First-principles data

amorphous Si3N4 with 4.3×10¹⁴ cm⁻² NH2 and 4.3×10¹⁴ cm⁻² NH, reaction N-H* + Ru(EtCp)2 → N-Ru(EtCp)* + EtCpH (Ru(EtCp)2 = bis(ethylcyclopentadienyl)ruthenium) at a full inhibitor layer of CF3COOH (bound by CF3COOH + NH2* → C2O2F3* + NH3; 3.4 per nm²), 10 Pa gas pressure, 1.16 nm² cell | transition-state theory on HSE06-D3(BJ)//r2SCAN+rVV10 (remark: not checked against measurements; its edge-sharing tetrahedra may be unusually reactive; one patch of a glass that a learned potential made; the slab has a lower form; with estimated vibrations) | common logarithm of the net per-site reaction rate in s⁻¹ at 150 °C, competition from other reactions ignored: -46.7 | common logarithm of the net per-site reaction rate in s⁻¹ at 250 °C, competition from other reactions ignored: -38.1 | common logarithm of the net per-site reaction rate in s⁻¹ at 350 °C, competition from other reactions ignored: -32.2
a-SiO2 with an OH site density of 4.1 sites/nm², reaction OctPO3H2 → C8H18O3P* + H* (by O-H scission, opening one of the surface's Si-O bonds; OctPO3H2 = octylphosphonic acid), 10 Pa gas pressure, 2.90 nm² cell | transition-state theory on r2SCAN+rVV10 (remark: this method missed its lab check on sticking probabilities; a lower path may exist; one patch of a glass that a learned potential made; the product can fall back, so it assumes a further step that takes 1 s; the slab has a lower form) | common logarithm of the net per-site reaction rate in s⁻¹ at 150 °C, competition from other reactions ignored: 1.4 | common logarithm of the net per-site reaction rate in s⁻¹ at 250 °C, competition from other reactions ignored: 0.3 | common logarithm of the net per-site reaction rate in s⁻¹ at 350 °C, competition from other reactions ignored: -2.5 | common logarithm of the net per-site reaction rate in s⁻¹ at 450 °C, competition from other reactions ignored: -4.6
a-TiO2 with an OH site density of 4.1 sites/nm², reaction O-H* + Hf(OtBu)4 → O-Hf(OtBu)3* + tBuOH (Hf(OtBu)4 = tetrakis(tert-butoxo)hafnium), 10 Pa gas pressure, 1.46 nm² cell | transition-state theory on HSE06-D3(BJ)//r2SCAN+rVV10 (remark: r2SCAN+rVV10 missed its lab check on sticking probabilities; an upper limit; crowded by its periodic images; no saddle was found; one patch of a glass that a learned potential made; the path is probably at a poor site) | common logarithm of the net per-site reaction rate in s⁻¹ at 150 °C, competition from other reactions ignored: 3.6 | common logarithm of the net per-site reaction rate in s⁻¹ at 250 °C, competition from other reactions ignored: 4.0 | common logarithm of the net per-site reaction rate in s⁻¹ at 350 °C, competition from other reactions ignored: 4.0 | common logarithm of the net per-site reaction rate in s⁻¹ at 450 °C, competition from other reactions ignored: 4.0
Ru(0001), with a full layer of H in fcc hollows, reaction HfCp(NMe2)3 → C11H22HfN3* + H* (by C-H scission; HfCp(NMe2)3 = (cyclopentadienyl)tris(dimethylamido)hafnium), 1.01 nm² cell, gas at 10 Pa | transition-state theory on r2SCAN+rVV10 (remark: this method missed its lab check on sticking probabilities; a lower, reacted state exists; another reaction may be faster; assumes that the H is carried off) | common logarithm of the net per-site reaction rate in s⁻¹ at 150 °C, competition from other reactions ignored: -4.0 | common logarithm of the net per-site reaction rate in s⁻¹ at 250 °C, competition from other reactions ignored: -3.6 | common logarithm of the net per-site reaction rate in s⁻¹ at 350 °C, competition from other reactions ignored: -3.4 | common logarithm of the net per-site reaction rate in s⁻¹ at 450 °C, competition from other reactions ignored: -3.1
clean (0001) surface of cobalt, reaction Hf(NMe2)4 → C8H23HfN4* + H* (by C-H scission; Hf(NMe2)4 = tetrakis(dimethylamido)hafnium) at a full inhibitor layer of butanethiol (bound by BuSH → C4H9S* + ½ H2; 6.1 per nm²), 10 Pa gas pressure, 1.47 nm² cell | transition-state theory on rev-vdW-DF2//r2SCAN+rVV10 (remark: not checked against measurements; a surface atom is drawn up, over an unknown barrier; from a constrained structure, not a true saddle; the final products' energy is unknown; with estimated vibrations) | common logarithm of the net per-site reaction rate in s⁻¹ at 150 °C, competition from other reactions ignored: -65.8 | common logarithm of the net per-site reaction rate in s⁻¹ at 250 °C, competition from other reactions ignored: -54.3 | common logarithm of the net per-site reaction rate in s⁻¹ at 350 °C, competition from other reactions ignored: -46.4
H/Si(110) (1 H on each first-layer Si), reaction Si-H* + PCl3 → Si-Cl* + PHCl2, 10 Pa gas pressure, 1.25 nm² cell | transition-state theory on r2SCAN+rVV10 (remark: this method missed its lab check on sticking probabilities) | common logarithm of the net per-site reaction rate in s⁻¹ at 150 °C, competition from other reactions ignored: -19.6 | common logarithm of the net per-site reaction rate in s⁻¹ at 250 °C, competition from other reactions ignored: -15.8 | common logarithm of the net per-site reaction rate in s⁻¹ at 350 °C, competition from other reactions ignored: -13.2 | common logarithm of the net per-site reaction rate in s⁻¹ at 450 °C, competition from other reactions ignored: -11.3
hydroxylated monoclinic ZrO2(-111) facet bearing 4.5 bridging OH groups per square nanometer, reaction C2H3O2* + H2O → AcOH + OH* at a full inhibitor layer of acetic acid (bound by AcOH + OH* → C2H3O2* + H2O; 4.5 per nm²), 10 Pa gas pressure, 1.33 nm² cell | transition-state theory on r2SCAN+rVV10 (remark: this method missed its lab check on layers' densities and losses; a higher saddle may lie on the way; the loss may only thin the layer; the saddle may be that of another motion) | common logarithm of the net per-site reaction rate in s⁻¹ at 150 °C, competition from other reactions ignored: -8.4 | common logarithm of the net per-site reaction rate in s⁻¹ at 250 °C, competition from other reactions ignored: -4.2 | common logarithm of the net per-site reaction rate in s⁻¹ at 350 °C, competition from other reactions ignored: -2.4 | common logarithm of the net per-site reaction rate in s⁻¹ at 450 °C, competition from other reactions ignored: -1.3
clean (110) surface of tungsten, reaction Mo(NtBu)2(NMe2)2 → Mo(NtBu)(NMe2)2* + NtBu* (Mo(NtBu)2(NMe2)2 = bis(tert-butylimido)bis(dimethylamido)molybdenum) at a full inhibitor layer of 3-hexyne (bound by hexyne → C6H9* + ½ H2; 3.4 per nm²), 10 Pa gas pressure, 1.48 nm² cell | transition-state theory on r2SCAN+rVV10 (remark: not checked against measurements; from a constrained structure, not a true saddle; its electronic state is in doubt; the final products' energy is unknown; with estimated vibrations) | common logarithm of the net per-site reaction rate in s⁻¹ at 150 °C, competition from other reactions ignored: -88.3 | common logarithm of the net per-site reaction rate in s⁻¹ at 250 °C, competition from other reactions ignored: -72.7 | common logarithm of the net per-site reaction rate in s⁻¹ at 350 °C, competition from other reactions ignored: -62.1
a-Al2O3 with an OH site density of 7.2 sites/nm², reaction O-H* + HfCpCl3 → O-HfCl3* + CpH (HfCpCl3 = trichloro(cyclopentadienyl)hafnium), 10 Pa gas pressure, 1.11 nm² cell | transition-state theory on optB88-vdW//r2SCAN+rVV10 (remark: r2SCAN+rVV10 missed its lab check on sticking probabilities; a higher saddle may lie on the way; includes a surface proton's move; one patch of a glass that a learned potential made; other bonds change too; the slab has a lower form; with estimated vibrations) | common logarithm of the net per-site reaction rate in s⁻¹ at 150 °C, competition from other reactions ignored: 0.4 | common logarithm of the net per-site reaction rate in s⁻¹ at 250 °C, competition from other reactions ignored: 2.5 | common logarithm of the net per-site reaction rate in s⁻¹ at 350 °C, competition from other reactions ignored: 2.9 | common logarithm of the net per-site reaction rate in s⁻¹ at 450 °C, competition from other reactions ignored: 2.1
amorphous Si2N2O with 1.7 NH2, 3.4 OH and 3.4 NH per nm², reaction N-H* + Hf(NMe2)4 → N-Hf(NMe2)3* + HNMe2 (Hf(NMe2)4 = tetrakis(dimethylamido)hafnium), 1.18 nm² cell, gas at 10 Pa | transition-state theory on ωB97M-V//r2SCAN+rVV10 (remark: r2SCAN+rVV10 missed its lab check on sticking probabilities; crowded by its periodic images; its edge-sharing tetrahedra may be unusually reactive; one patch of a glass that a learned potential made; the adsorbed molecule has a nearly broken bond; the saddle may be that of another motion; the slab has a lower form; with estimated vibrations) | common logarithm of the net per-site reaction rate in s⁻¹ at 150 °C, competition from other reactions ignored: 0.9 | common logarithm of the net per-site reaction rate in s⁻¹ at 250 °C, competition from other reactions ignored: -1.0 | common logarithm of the net per-site reaction rate in s⁻¹ at 350 °C, competition from other reactions ignored: -2.3 | common logarithm of the net per-site reaction rate in s⁻¹ at 450 °C, competition from other reactions ignored: -3.3
native copper oxide modeled as Cu2O(100) with 5.6 bridging OH nm⁻², reaction Hacac → acac* + H* (by O-H scission; Hacac = acetylacetone (enol)), 10 Pa gas pressure, 1.43 nm² cell | transition-state theory on HSE06-D3(BJ)//r2SCAN+rVV10 (remark: r2SCAN+rVV10 missed its lab check on sticking probabilities; the product can fall back, so it assumes a further step that takes 1 s; with estimated vibrations) | common logarithm of the net per-site reaction rate in s⁻¹ at 150 °C, competition from other reactions ignored: -3.3 | common logarithm of the net per-site reaction rate in s⁻¹ at 250 °C, competition from other reactions ignored: -5.1 | common logarithm of the net per-site reaction rate in s⁻¹ at 350 °C, competition from other reactions ignored: -6.5 | common logarithm of the net per-site reaction rate in s⁻¹ at 450 °C, competition from other reactions ignored: -7.4
TiN(111), with a full layer of O in the places of the next N, and H on one O in three, reaction O-H* + Ru(EtCp)(NC4H4) → O-Ru(NC4H4)* + EtCpH (Ru(EtCp)(NC4H4) = (ethylcyclopentadienyl)(pyrrolyl)ruthenium), 0.93 nm² cell, gas at 10 Pa | transition-state theory on optB88-vdW//r2SCAN+rVV10 (remark: r2SCAN+rVV10 missed its lab check on sticking probabilities; the path was followed in a higher electronic state; with estimated vibrations) | common logarithm of the net per-site reaction rate in s⁻¹ at 150 °C, competition from other reactions ignored: -14.2 | common logarithm of the net per-site reaction rate in s⁻¹ at 250 °C, competition from other reactions ignored: -10.0 | common logarithm of the net per-site reaction rate in s⁻¹ at 350 °C, competition from other reactions ignored: -8.5 | common logarithm of the net per-site reaction rate in s⁻¹ at 450 °C, competition from other reactions ignored: -7.5
bare Cu(111), reaction Hf(NMe2)4 → Hf(NMe2)3* + NMe2* (Hf(NMe2)4 = tetrakis(dimethylamido)hafnium) at a full inhibitor layer of hexafluoroacetylacetone (enol) (bound by Hhfac → C5HO2F6* + ½ H2; 2.7 per nm²), less one molecule per cell,, 1.48 nm² cell, gas at 10 Pa | transition-state theory on optB88-vdW//r2SCAN+rVV10 (remark: not checked against measurements; the inhibitors move aside, over an unknown barrier; the product can fall back, so it assumes a further step that takes 1 s; with estimated vibrations) | common logarithm of the net per-site reaction rate in s⁻¹ at 150 °C, competition from other reactions ignored: -22.2 | common logarithm of the net per-site reaction rate in s⁻¹ at 250 °C, competition from other reactions ignored: -21.4 | common logarithm of the net per-site reaction rate in s⁻¹ at 350 °C, competition from other reactions ignored: -20.9
bare Mo(110), reaction MoO2Br2 → MoO2Br* + Br* at a full inhibitor layer of (dimethylamino)trimethylsilane (bound by SiMe3(NMe2) → SiC5H14N* + ½ H2; 2.0 per nm²), 1.54 nm² cell, gas at 10 Pa | transition-state theory on optB88-vdW//r2SCAN+rVV10 (remark: not checked against measurements; its electronic state is in doubt; other bonds change too; the inhibitors move aside, over an unknown barrier; the product can fall back, so it assumes a further step that takes 1 s; with estimated vibrations) | common logarithm of the net per-site reaction rate in s⁻¹ at 250 °C, competition from other reactions ignored: -0.2 | common logarithm of the net per-site reaction rate in s⁻¹ at 400 °C, competition from other reactions ignored: -0.1 | common logarithm of the net per-site reaction rate in s⁻¹ at 550 °C, competition from other reactions ignored: -0.1
a-HfO2 with an OH site density of 6.7 sites/nm², reaction O-[C5H13O2Si]* + MoO2Cl2 → O-MoO2Cl* + [C5H13O2Si]Cl* at a full inhibitor layer of trimethoxy(propyl)silane (bound by Si(nPr)(OMe)3 + H* → SiC5H13O2* + CH4O; 2.5 per nm²), less one molecule per cell,, 10 Pa gas pressure, 1.19 nm² cell | transition-state theory on rev-vdW-DF2//r2SCAN+rVV10 (remark: not checked against measurements; one patch of a glass that a learned potential made; the product can fall back, so it assumes a further step that takes 1 s; with estimated vibrations) | common logarithm of the net per-site reaction rate in s⁻¹ at 250 °C, competition from other reactions ignored: -8.1 | common logarithm of the net per-site reaction rate in s⁻¹ at 400 °C, competition from other reactions ignored: -9.3 | common logarithm of the net per-site reaction rate in s⁻¹ at 550 °C, competition from other reactions ignored: -10.1
a-Ta2O5 with an OH site density of 4.7 sites/nm², reaction [C6H5N]H* + Ru(EtCp)2 → [C6H5N]Ru(EtCp)* + EtCpH (Ru(EtCp)2 = bis(ethylcyclopentadienyl)ruthenium) at a full inhibitor layer of aniline (bound by aniline + OH* → C6H6N* + H2O; 3.9 per nm²), 10 Pa gas pressure, 1.27 nm² cell | transition-state theory on rev-vdW-DF2//r2SCAN+rVV10 (remark: not checked against measurements; a higher saddle may lie on the way; a spectator ligand has slipped on or left its metal; an unconfirmed saddle; one patch of a glass that a learned potential made; the separated products may be too high; the slab has a lower form; with estimated vibrations) | common logarithm of the net per-site reaction rate in s⁻¹ at 150 °C, competition from other reactions ignored: -40.8 | common logarithm of the net per-site reaction rate in s⁻¹ at 250 °C, competition from other reactions ignored: -33.5 | common logarithm of the net per-site reaction rate in s⁻¹ at 350 °C, competition from other reactions ignored: -28.5
Si0.5Ge0.5(100)-(2×1), with one H on each dimer atom, reaction Ge-H* + SiH3Me → Ge-SiH2Me* + H2 (SiH3Me = methylsilane), 1.22 nm² cell, gas at 10 Pa | transition-state theory on ωB97M-V//r2SCAN+rVV10 (remark: r2SCAN+rVV10 missed its lab check on sticking probabilities; one random arrangement of the alloy) | common logarithm of the net per-site reaction rate in s⁻¹ at 150 °C, competition from other reactions ignored: -22.3 | common logarithm of the net per-site reaction rate in s⁻¹ at 250 °C, competition from other reactions ignored: -17.7 | common logarithm of the net per-site reaction rate in s⁻¹ at 350 °C, competition from other reactions ignored: -14.5 | common logarithm of the net per-site reaction rate in s⁻¹ at 450 °C, competition from other reactions ignored: -12.2